With PBEsol on HSE06 geometries, we obtain for a Fe atom occupying a Si lattice site (Fe(Si)) in beta-SiC (3C polytype, charge +1, spin 1/2, about D2d symmetry, nucleus: C with 4 Si at 1.88 to 1.89 Å, 3.62 Å from the atom with the most spin, mean of 4 alike) (remark: the ground state is unsure; may be spin-contaminated; not a gapped ground state in this method) an isotropic ¹³C hyperfine coupling a of 1.12 MHz, an axial ¹³C hyperfine coupling b (A∥ = a + 2b) of 0.86 MHz and a net spin on the atom (in its Voronoi cell) of 0.004 electrons.